CuZnAsBr (space group R3m) by LDA -> mean density of states in a window of roughly ±0.2 eV centred on EF 0.249 states/eV per atom, average vF 6.745 10⁵ m/s